Simulation summary

The (11-20) surface of NaLaOSe in R3m (12.0 Å film) was studied in r2SCAN, where its ionization potential equals 4.3 eV. A (100)-oriented surface of Li3SbO4 (lithium orthoantimonate) in I4/mmm, tetragonal (thickness t = 10.4 Å) was studied in PBEsol, where its ionization potential equals 5.8 eV.